Computed values

monoclinic Ga2IrO6 in C2 (transition: Néel) was studied in r2SCAN linear response, where its θ_CW (linear response) equals -352 K.
triclinic Cd3MnFe4Ga4S16 in P1 (transition: Curie) was studied in r2SCAN linear response, where its θ_CW (linear response) equals -1462 K.
rhombohedral MgVO2 in R-3m was studied in r2SCAN linear response, where its θ_CW (linear response) equals -1636 K.
orthorhombic Mn2Cu in Fddd (transition: Néel) was studied in r2SCAN linear response, where its θ_CW (linear response) equals -1777 K.
Within r2SCAN linear response, magnetoplumbite-type CaFe12O19 is found to have a θ_CW (linear response) of -1297 K, a MFA Curie temperature from linear-response J_ij of 1098 K and a D_sw (linear response) of 555 meV Å².